{"compound": "trigonal Be2HCl3", "space_group": "P-31m", "method": "r2SCAN+rVV10", "density ρ [g/cm3]": 1.89, "energy relative to the most stable decomposition products [meV per atom]": 21, "cohesion energy [eV atom⁻¹]": 3.62}
{"compound": "monoclinic NaBeFeO3", "space_group": "Cc", "method": "r2SCAN+U", "current spin polarization along the optimal direction [%]": 0.0, "maximum altermagnetic spin splitting [eV]": 0.00, "average AM spin splitting [eV]": 0.000, "altermagnetic (AM) stabilisation energy ΔE = min(E_non-AM) − min(EAM) [meV per magnetic atom]": -2.4}
{"compound": "hexagonal Li2CdGe", "space_group": "P6_3/mmc", "method": "r²SCAN", "calculated band gap Eg [eV]": 0.00}
{"compound": "trigonal GeSb2O6", "space_group": "P312", "method": "GGA-PBE", "net magnetization [μB/atom]": 0.00}
{"compound": "orthorhombic Fr5Co2O7", "space_group": "Fmmm", "method": "r2SCAN+U", "maximum atomic magnetic moment μ_max [μB]": 2.84, "magnetic polarization J [T]": 0.00, "energy advantage of parallel spin alignment over the best alternative arrangement [meV per magnetic atom]": -292.5}
{"compound": "tetragonal NaZnP", "space_group": "P4/nmm", "method": "r2SCANh", "calculated band gap Eg [eV]": 1.75}
{"compound": "tetragonal B5P", "space_group": "P4mm", "method": "r²SCAN", "V/N [Å³ per atom]": 13.3}
{"compound": "tetragonal CsAlTe2", "space_group": "I-4m2", "method": "GGA-PBE", "net magnetization [μB/atom]": 0.00}
{"compound": "monoclinic BaLuF5", "space_group": "C2/c", "method": "HSE", "calculated lowest direct bandgap [eV]": 8.30}
{"compound": "tetragonal RbAgCl4", "space_group": "I4/mcm", "method": "HSE", "calculated band gap Eg [eV]": 1.89}
{"compound": "SrRh6Sb4", "space_group": "P-6m2", "method": "r²SCAN", "density ρ [g/cm3]": 9.76, "energy relative to the most stable decomposition products [meV per atom]": -13, "cohesion energy [eV atom⁻¹]": 4.66, "DOS at EF [per eV per atom]": 0.53}
{"compound": "triclinic Pb2GaBr6Cl", "space_group": "P1", "method": "r²SCAN", "optical dielectric constant calculated with r2SCAN": 4.52}
{"compound": "orthorhombic CrMnFe4As2", "space_group": "Amm2", "method": "r²SCAN", "energy advantage of parallel spin alignment over the best alternative arrangement [meV per magnetic atom]": -69}
{"compound": "Li2GaAlO4", "space_group": "C2221", "method": "r²SCAN", "density ρ [g/cm3]": 3.37, "cohesion energy [eV atom⁻¹]": 5.19}
{"compound": "CuFeF6", "space_group": "R-3", "method": "r²SCAN", "V/N [Å³ per atom]": 11.4}
{"compound": "hexagonal EuGaSi", "space_group": "P-6m2", "method": "r²SCAN", "modulus of elasticity in shear [GPa]": 52.7, "Young's modulus [GPa]": 124}
{"compound": "Sr2NiUO6", "space_group": "P21/c", "method": "r²SCAN", "V/N [Å³ per atom]": 13.5}
{"compound": "FeInCl3", "space_group": "C2/c", "method": "r2SCAN+U+rVV10", "formation energy [eV atom⁻¹]": -1.09}
{"compound": "monoclinic Fe5V3O12", "space_group": "C2", "method": "r2SCAN+U", "density ρ [g/cm3]": 4.76, "energy relative to the most stable decomposition products [meV per atom]": 26}
{"compound": "AgVF7", "space_group": "C2/m", "method": "r2SCAN+U", "formation energy [eV atom⁻¹]": -2.27}
{"compound": "cubic Zr6Cu16Al7", "space_group": "Fm-3m", "method": "r²SCAN", "net magnetization [μB/atom]": 0.00}
{"compound": "tetragonal CsCdSb", "space_group": "P4/nmm", "method": "r2SCAN+rVV10", "net magnetization [μB/atom]": 0.00}
{"compound": "orthorhombic Ca2Mn2O5", "space_group": "Pbam", "method": "r²SCAN", "V/N [Å³ per atom]": 11.3}
{"compound": "cubic Ac2PtGe", "space_group": "Fm-3m", "method": "r²SCAN", "V/N [Å³ per atom]": 28.4}